Calculated properties

isolated Ga⁰–Cs⁰ atom pair, screened-to-unscreened ratio of the internuclear potential, for the lowest state found
functional: scalar-relativistic r²SCAN
remark: not checked against measurements
screening function (1.3 Å apart): 0.00309
screening function (1.4 Å apart): 0.00231
screening function (1.5 Å apart): 0.00173
screening function (1.6 Å apart): 0.00129
screening function (1.8 Å apart): 0.000709
screening function (2 Å apart): 0.000375

isolated S⁰–Kr⁰ atom pair, screened-to-unscreened ratio of the internuclear potential, for the lowest state found
functional: scalar-relativistic r²SCAN
remark: not checked against measurements
screening function (0.5 Å apart): 0.0697
screening function (0.6 Å apart): 0.0468
screening function (0.7 Å apart): 0.0334
screening function (0.8 Å apart): 0.0250
screening function (0.9 Å apart): 0.0189
screening function (1 Å apart): 0.0141

isolated Ar⁰–Ta⁰ atom pair, screened-to-unscreened ratio of the internuclear potential, for the lowest state found
functional: scalar-relativistic r²SCAN
remark: not checked against measurements; lacks spin-orbit coupling, which matters here
screening function (1.6 Å apart): 0.00110
screening function (1.8 Å apart): 0.000556
screening function (2 Å apart): 0.000271
screening function (2.2 Å apart): 0.000133
screening function (2.4 Å apart): 7.04e-05
screening function (2.6 Å apart): 4.08e-05

isolated Sb⁰–Te⁰ atom pair, screened-to-unscreened ratio of the internuclear potential, for the lowest state found
functional: scalar-relativistic r²SCAN
remark: not checked against measurements
screening function (2.4 Å apart): -0.000160

isolated He⁰–Cd⁰ atom pair, screened-to-unscreened ratio of the internuclear potential, for the lowest state found
functional: scalar-relativistic r²SCAN
remark: not checked against measurements
screening function (0.07 Å apart): 0.567
screening function (0.1 Å apart): 0.470
screening function (0.125 Å apart): 0.405
screening function (0.15 Å apart): 0.353
screening function (0.2 Å apart): 0.279
screening function (0.25 Å apart): 0.227

an isolated pair of neutral Tc and Cd atoms, lowest electronic state found, the interaction energy over the bare nuclei's repulsion
functional: scalar-relativistic r²SCAN
remark: not checked against measurements; r2SCAN's free Tc atom has a configuration that isn't the lowest in CCSD(T)
screening function (1.1 Å apart): 0.00525
screening function (1.2 Å apart): 0.00380
screening function (1.3 Å apart): 0.00276
screening function (1.4 Å apart): 0.00201
screening function (1.5 Å apart): 0.00147
screening function (1.6 Å apart): 0.00105

isolated S⁰–Lu⁰ atom pair, screened-to-unscreened ratio of the internuclear potential, for the lowest state found
functional: scalar-relativistic r²SCAN
remark: not checked against measurements
screening function (0.25 Å apart): 0.161
screening function (0.3 Å apart): 0.123
screening function (0.35 Å apart): 0.0957
screening function (0.4 Å apart): 0.0758
screening function (0.45 Å apart): 0.0605
screening function (0.5 Å apart): 0.0483

an isolated pair of neutral Sc and Tc atoms, lowest electronic state found, the interaction energy over the bare nuclei's repulsion
functional: scalar-relativistic r²SCAN
remark: not checked against measurements
screening function (0.25 Å apart): 0.181
screening function (0.3 Å apart): 0.145
screening function (0.35 Å apart): 0.114
screening function (0.4 Å apart): 0.0906
screening function (0.45 Å apart): 0.0732
screening function (0.5 Å apart): 0.0598

isolated Pd⁰–Bi⁰ atom pair, screened-to-unscreened ratio of the internuclear potential, for the lowest state found
functional: scalar-relativistic r²SCAN
remark: not checked against measurements; lacks spin-orbit coupling, which matters here
screening function (1.2 Å apart): 0.00300
screening function (1.3 Å apart): 0.00210
screening function (1.4 Å apart): 0.00144
screening function (1.5 Å apart): 0.000976
screening function (1.6 Å apart): 0.000647
screening function (1.8 Å apart): 0.000243

isolated B⁰–O⁰ atom pair, screened-to-unscreened ratio of the internuclear potential, for the lowest state found
functional: scalar-relativistic r²SCAN
remark: not checked against measurements
screening function (0.6 Å apart): 0.0699
screening function (0.7 Å apart): 0.0369
screening function (0.8 Å apart): 0.0141
screening function (0.9 Å apart): -0.000877
screening function (1 Å apart): -0.0102

isolated Zn⁰–Pt⁰ atom pair, screened-to-unscreened ratio of the internuclear potential, for the lowest state found
functional: scalar-relativistic r²SCAN
remark: not checked against measurements
screening function (0.35 Å apart): 0.0846
screening function (0.4 Å apart): 0.0658
screening function (0.45 Å apart): 0.0521
screening function (0.5 Å apart): 0.0416
screening function (0.6 Å apart): 0.0262
screening function (0.7 Å apart): 0.0167

isolated P⁰–Ir⁰ atom pair, screened-to-unscreened ratio of the internuclear potential, for the lowest state found
functional: scalar-relativistic r²SCAN
remark: not checked against measurements
screening function (0.25 Å apart): 0.161
screening function (0.3 Å apart): 0.123
screening function (0.35 Å apart): 0.0963
screening function (0.4 Å apart): 0.0764
screening function (0.45 Å apart): 0.0609
screening function (0.5 Å apart): 0.0488

isolated N⁰–Rb⁰ atom pair, screened-to-unscreened ratio of the internuclear potential, for the lowest state found
functional: scalar-relativistic r²SCAN
remark: not checked against measurements
screening function (1.6 Å apart): 0.00113
screening function (1.8 Å apart): 0.000579
screening function (2 Å apart): -0.000121
screening function (2.2 Å apart): -0.000514

isolated Br⁰–Hf⁰ atom pair, screened-to-unscreened ratio of the internuclear potential, for the lowest state found
functional: scalar-relativistic r²SCAN
remark: not checked against measurements; lacks spin-orbit coupling, which matters here
screening function (1.8 Å apart): 0.000129
screening function (2 Å apart): -0.000116
screening function (2.2 Å apart): -0.000241

isolated H⁰–Te⁰ atom pair, screened-to-unscreened ratio of the internuclear potential, for the lowest state found
functional: scalar-relativistic r²SCAN
remark: not checked against measurements
screening function (1.2 Å apart): 0.00132
screening function (1.3 Å apart): -0.00179
screening function (1.4 Å apart): -0.00396

isolated Nb⁰–Tl⁰ atom pair, screened-to-unscreened ratio of the internuclear potential, for the lowest state found
functional: scalar-relativistic r²SCAN
remark: not checked against measurements; lacks spin-orbit coupling, which matters here
screening function (1.1 Å apart): 0.00419
screening function (1.2 Å apart): 0.00302
screening function (1.3 Å apart): 0.00220
screening function (1.4 Å apart): 0.00160
screening function (1.5 Å apart): 0.00116
screening function (1.6 Å apart): 0.000829